{"formula": "Ca3In4Ge2", "sg": "P31m", "case": "neutral Ge interstitial, 27-atom cell, from the pure elements", "xc": "MACE-MPA-0 (machine-learned potential)", "energy of formation [eV]": 1.51}
{"formula": "NbCo9Al2", "sg": "P4/mmm", "case": "neutral Nb-on-Al antisite, 48-atom cell, from the pure elements", "xc": "r²SCAN", "remark": "doubtful: it includes the strain energy of another functional's geometry", "energy of formation [eV]": 0.99}
{"formula": "NbTiC", "sg": "No. 160", "case": "neutral v_Ti center (site 2 of 2), 24-atom supercell, referenced to the pure elements", "xc": "r²SCAN", "energy of formation [eV]": 4.53}
{"formula": "Al3PtY3Si2", "sg": "No. 189", "case": "neutral Y_i center, 27-atom supercell, referenced to the pure elements", "xc": "PBEsol", "energy of formation [eV]": 5.85}
{"formula": "ZrTe", "case": "neutral Te vacancy in a sheet, 36-atom cell, Zr-rich", "xc": "PBEsol", "energy of formation [eV]": 1.14}
{"formula": "Cu2MoO5", "sg": "C2/m", "case": "neutral O vacancy (4-fold site), 32-atom cell, from the pure elements", "xc": "HSE06", "remark": "doubtful: it includes the strain energy of another functional's geometry", "energy of formation [eV]": 2.97}
{"formula": "Ga3InSb4", "sg": "No. 160", "case": "neutral v_Ga center (site 6 of 6), 48-atom supercell, referenced to the pure elements", "xc": "SOGGA", "remark": "doubtful: it includes the strain energy of another functional's geometry", "energy of formation [eV]": 1.58}
{"formula": "Pt2AgSe3", "sg": "P-3m1", "case": "neutral Se-on-Pt antisite (6-fold site), 36-atom cell, from the pure elements", "xc": "HSE06", "remark": "doubtful: it includes the strain energy of another functional's geometry", "energy of formation [eV]": 1.72}
{"formula": "NbMo15", "sg": "Pm-3m", "case": "neutral Nb-on-Mo antisite (site 1 of 4), 32-atom cell, Nb-rich", "xc": "PBEsol", "energy of formation [eV]": -0.43}
{"formula": "Pd3Fe", "sg": "No. 194", "case": "neutral Fe_Pd center, supercell size: 24 atoms, chemical potential limit: Fe-rich", "xc": "r²SCAN", "energy of formation [eV]": 0.04}
{"formula": "Al6Au2Pd", "sg": "No. 12", "case": "neutral v_Al center (next to 6 Al, 2 Au and 2 Pd), 45-atom supercell, referenced to the pure elements", "xc": "PET-OMat-S (machine-learned potential)", "energy of formation [eV]": 1.73}
{"formula": "AlGa5N5As", "sg": "No. 143", "case": "neutral v_N center (site 3 of 3), 36-atom supercell, referenced to the pure elements", "xc": "r2SCAN+rVV10", "remark": "doubtful: it includes the strain energy of another functional's geometry", "energy of formation [eV]": 3.37}